wurtzite AlN in P63mc, interstitial Al, charge 0, spin 1/2, about Cs symmetry, nucleus: N with 5 Al at 1.85 to 2.11 Å, 3.26 Å from the atom with the most spin / r²SCAN on HSE06 geometries (remark: in a test radical the isotropic part was over 25% off the all-electron value) / ¹⁴N isotropic hyperfine coupling constant 30.0 MHz / b(¹⁴N) in A∥ = a + 2b 2.93 MHz